DFT results

Formula & Space group & Functional & Result & expt. \\
\hline
Rh-Pt compound RhPt$_3$ & P4/mmm & r²SCAN & density 19.16 g/cm³; mean distance to the nearest neighbour 2.728 Å; lattice constant a 2.762 Å; lattice constant c 7.817 Å; mean distance from the Rh site to its 12 nearest neighbours 2.732 Å & - \\
W-Ru-Ag compound W$_2$RuAg & Cmmm & r²SCAN & density 15.65 g/cm³; mean distance to the nearest neighbour 2.743 Å; lattice constant a 5.486 Å; lattice constant b 8.038 Å; lattice constant c 2.774 Å; mean distance from the Ag site to its 12 nearest neighbours 2.787 Å & - \\
Nb-Co-Rh compound Nb$_2$CoRh$_5$ & I4/mmm & r²SCAN & density 11.21 g/cm³; mean distance to the nearest neighbour 2.706 Å; lattice constant a 5.429 Å; lattice constant c 7.629 Å; mean distance from Rh to its 12 nearest neighbours 2.709 Å; mean distance from Co to its 12 nearest neighbours 2.709 Å & - \\
NiAl (nickel monoaluminide) & Cmcm & r²SCAN & density 5.819 g/cm³; mean distance to the nearest neighbour 2.370 Å; lattice constant a 2.640 Å; lattice constant b 9.194 Å; lattice constant c 4.029 Å; mean distance from the Al site to its 2 nearest neighbours 2.424 Å & NiAl (B2, Pm-3m): density = 5.9 g/cm³ (approximate) \\
Zr$_3$GeO$_8$ & P$\bar{4}$3m & r²SCAN & density 6.056 g/cm³; mean distance to the nearest neighbour 1.960 Å; lattice constant a 5.066 Å; mean distance from the Ge site to its 4 nearest neighbours 1.782 Å & - \\
Ba-Zn-Al compound Ba$_2$ZnAl & R3m & GGA-PBEsol & density 3.978 g/cm³; mean distance to the nearest neighbour 3.029 Å; lattice constant a 4.461 Å; lattice constant c 26.66 Å; mean distance from the Zn site to its 3 nearest neighbours 2.576 Å & - \\
Zr2Pd & C2/m & r²SCAN & density 7.985 g/cm³; mean distance to the nearest neighbour 2.900 Å; lattice constant a 11.30 Å; lattice constant b 3.335 Å; lattice constant c 3.336 Å; β of the conventional cell 107.2 ° & Zr2Pd (amorphous): density = 7.84 g/cm³ (melt-spun metallic glass, nominal composition) \\
lead cadmium telluride (PbCdTe$_2$) & Pmc2$_1$ & r²SCAN & density 5.938 g/cm³; mean distance to the nearest neighbour 2.893 Å; lattice constant a 4.621 Å; lattice constant b 9.712 Å; lattice constant c 7.163 Å; mean distance from the Pb site to its 4 nearest neighbours 3.187 Å & - \\
CsHSe & Ama2 & GGA-PBEsol & density 3.758 g/cm³; mean distance to the nearest neighbour 2.121 Å; lattice constant a 9.414 Å; lattice constant b 9.251 Å; lattice constant c 4.321 Å; mean distance from the Cs site to its 4 nearest neighbours 3.485 Å & - \\
BSCl & P2$_1$/m & HSE06+D3 & density 2.175 g/cm³; mean distance to the nearest neighbour 1.828 Å; lattice constant a 5.549 Å; lattice constant b 3.140 Å; lattice constant c 6.880 Å; β of the conventional cell 93.86 ° & - \\
MgLaCuGa & F-43m & r²SCAN & density 5.754 g/cm³; mean distance to the nearest neighbour 3.029 Å; lattice constant a 6.995 Å; mean distance from the Mg site to its 8 nearest neighbours 3.029 Å & - \\
ordered Mo$_{0.25}$W$_{0.75}$ & Immm & r²SCAN & density 16.96 g/cm³; mean distance to the nearest neighbour 2.740 Å; lattice constant a 3.163 Å; lattice constant b 4.475 Å; lattice constant c 8.953 Å; mean distance from the Mo site to its 8 nearest neighbours 2.740 Å & - \\